At the transition-state theory on HSE06-D3(BJ)//r2SCAN+rVV10 level, the reaction [C4H12NSi]* + Ru(chd)(CO)3 → [C4H12NSi]Ru(chd)(CO)2* + CO (Ru(chd)(CO)3 = tricarbonyl(1,3-cyclohexadiene)ruthenium) at a full inhibitor layer of bis(dimethylamino)dimethylsilane (bound by SiMe2(NMe2)2 + H* → SiC4H12N* + C2H7N; 2.1 per nm²) on a-SiO₂ with an OH site density of 4.1 sites/nm² (at a gas pressure of 10 Pa, in a 1.45 nm² simulation cell) (remark: not checked against measurements; an unconfirmed saddle; one patch of a glass that a learned potential made; the separated products may be too high; the slab has a lower form; with estimated vibrations) shows a log10 of the net rate per site in s⁻¹, ignoring competing reactions (150 °C) of -16.4, a log10 of the net rate per site in s⁻¹, ignoring competing reactions (250 °C) of -13.3 and a log10 of the net rate per site in s⁻¹, ignoring competing reactions (350 °C) of -11.2. According to CCSD(T)//PBE0-D3(BJ), the gas-phase reaction GeMe3(StBu) → GeMe3 + StBu (remark: not checked against measurements) has a bond dissociation enthalpy at 298 K of 332.1 kJ/mol. At the r²SCAN level, a N substitutional paired with a H interstitial defect in diamond-cubic Ge [Fd-3m] (defect charge 0, lattice constants taken from experiment) shows a Bader charge of Ge (mean over 3 atoms 2.2 Å from the defect's centre) of 0.38 e, a Bader charge of Ge (one atom 2.6 Å from the defect's centre) of -0.12 e, a Bader charge of Ge (mean over 6 atoms 3.9 Å from the defect's centre) of -0.01 e, a Bader charge of Ge (one atom 4.0 Å from the defect's centre) of -0.01 e and a Bader charge of Ge (mean over 3 atoms 4.1 Å from the defect's centre) of -0.01 e. At the RPBE ΔSCF on r2SCAN+rVV10 geometries level, an O atom (in C6H5CoO; bonded to C, and to Ru of the surface) of reacted CoCp(CO)2 (split into C6H5CoO (on Ru) and CO (on Ru)) on adsorbate-free Ru(0001) (adsorbed at a surface density of 0.99 × 10¹⁴ per cm²) (remark: its lab check passed, but had no case like this; other products may be lower) shows a core-level O 1s binding energy (from the Fermi level, calibrated to one measured line) of 530.90 eV.